intermediate in aqueous H2O2 oxidation of the Si-Si bond of Si(OH)3-SiH2F, a silicon cluster model, 3 further explicit waters, etchant at 1 mol/L, multistep oxidation; at this point: with the bond whole | B3LYP-D4/C-PCM | Si-Si distance (bond to the leaving group) 2.353 Å
the second transition state in the aqueous cleavage of the Si-Si bond of Si(OH)3-SiH2F (a cluster model of silicon) by OH⁻, 3 further explicit waters, etchant at 1 mol/L, associative path; at this point: Si-Si breaks | B3LYP-D4/C-PCM | Si-Si distance (bond to the leaving group) 2.929 Å | magnitude of the imaginary frequency 149 cm-1